First-principles data

PBEsol run on α-cristobalite SiO2(101) with a single-silanol density of 4.9 nm⁻², band of the Mo-Cl stretch of Cl bonded to Mo (mixed with the skeletal bend at Mo bonded to three Cl and two O; one mode per cell) at the reacting site before the step O-MoOCl3* + H2S → O-MoOCl2(SH)* + HCl (earlier: MoOCl4 binds at O-H and loses Cl as HCl), 1.6 nm² cell (remark: such values missed their lab check in r2SCAN+rVV10; less sure, as it couples to atoms that were held) finished: vibrational frequency in the harmonic approximation = 319 cm⁻¹